Ir<sub>3</sub>Co<sub>4</sub> (space group Immm, orthorhombic) (pressure: 3 GPa) was studied in PBEsol, where its lattice constant a equals 2.599 Å, its lattice constant b equals 3.531 Å, its lattice constant c equals 17.96 Å, its density equals 16.37 g/cm³, its mean distance to the nearest neighbour equals 2.520 Å and its shortest distance from Co to its first shell of neighbours equals 2.500 Å.
Ca<sub>2</sub>MgSe<sub>3</sub> (space group Immm, orthorhombic) was studied in HSE06, where its lattice constant a equals 4.074 Å, its lattice constant b equals 5.843 Å, its lattice constant c equals 12.25 Å, its density equals 3.889 g/cm³ and its mean distance to the nearest neighbour equals 2.836 Å.
Within HSE06, ordered Mg<sub>0.5</sub>Hg<sub>0.5</sub>Te (space group Pmn2<sub>1</sub>, orthorhombic) (-0.75% strain applied along the [010] axis) is found to have a lattice constant a of 4.618 Å, a lattice constant b of 9.110 Å, a lattice constant c of 6.544 Å, a density of 5.791 g/cm³, a mean distance to the nearest neighbour of 2.804 Å and a shortest distance from Hg to its first shell of neighbours of 2.833 Å.
Within r²SCAN, CoPtGeSi (space group Pmc21) is found to have a lattice constant a of 3.455 Å, a lattice constant b of 5.992 Å, a lattice constant c of 5.344 Å, a density of 10.65 g/cm³, a mean distance to the nearest neighbour of 2.348 Å and a shortest distance from Co to its first shell of neighbours of 2.313 Å.
Within r²SCAN+D3(BJ), ordered ZrPtSe<sub>3.5</sub>Te<sub>0.5</sub> (space group P3m1, trigonal) is found to have a lattice constant a of 3.790 Å, a lattice constant c of 23.10 Å, a density of 7.241 g/cm³, a mean distance to the nearest neighbour of 2.621 Å, a shortest distance from Te to its first shell of neighbours of 2.613 Å and a longest distance from Te to its first shell of neighbours of 2.613 Å.
anti-ReO3 Cu<sub>3</sub>N was studied in r²SCAN, where its lattice constant a equals 3.787 Å, its density equals 6.258 g/cm³, its mean distance to the nearest neighbour equals 1.893 Å, its shortest distance from Cu to its first shell of neighbours equals 1.893 Å and its longest distance from Cu to its first shell of neighbours equals 1.893 Å. Experimentally, it has a = 3.807 Å (ReO3 type) and a density of 5.84 g/cm³ (D0_9).
Within r²SCAN, Ir<sub>5</sub>Ni (space group Amm2, orthorhombic) (pressure: 2 GPa) is found to have a lattice constant a of 4.359 Å, a lattice constant b of 2.714 Å, a lattice constant c of 13.93 Å, a density of 20.55 g/cm³, a mean distance to the nearest neighbour of 2.644 Å and a shortest distance from Ir to its first shell of neighbours of 2.622 Å.
Within r²SCAN, TiSiGe (space group Amm2, orthorhombic) is found to have a lattice constant a of 3.614 Å, a lattice constant b of 3.589 Å, a lattice constant c of 13.99 Å, a density of 5.438 g/cm³, a mean distance to the nearest neighbour of 2.543 Å and a shortest distance from Ge to its first shell of neighbours of 2.455 Å.
Within r²SCAN, SrCaIrRh3 (space group R3m) is found to have a lattice constant a of 5.423 Å, a lattice constant c of 12.99 Å, a density of 9.464 g/cm³, a mean distance to the nearest neighbour of 2.820 Å, a shortest distance from Ca to its first shell of neighbours of 3.108 Å and a longest distance from Ca to its first shell of neighbours of 3.306 Å.
Within PBEsol, Rb<sub>2</sub>NaFeBr<sub>6</sub> (space group Immm, orthorhombic) (↑↑ spin arrangement) is found to have a lattice constant a of 7.582 Å, a lattice constant b of 7.582 Å, a lattice constant c of 10.72 Å, a density of 3.929 g/cm³ and a mean distance to the nearest neighbour of 2.808 Å.
Within rev-vdW-DF2, NaSnBr3 (space group P21, #4) is found to have a lattice constant a of 4.289 Å, a lattice constant b of 7.328 Å, a lattice constant c of 10.42 Å, a density of 3.953 g/cm³ and a mean distance to the nearest neighbour of 2.879 Å.
Within r²SCAN+D3(BJ), ordered Hf<sub>0.5</sub>Ti<sub>0.5</sub>Se<sub>2</sub> (space group C2, monoclinic) is found to have a lattice constant a of 12.65 Å, a lattice constant b of 7.307 Å, a lattice constant c of 13.78 Å, a density of 6.365 g/cm³, a mean distance to the nearest neighbour of 2.568 Å and a β of the conventional cell of 117.3 °.